DFT results

1. Sn3SiS4Se4 (P2/m): rev-vdW-DF2 heat of formation -0.41 eV per atom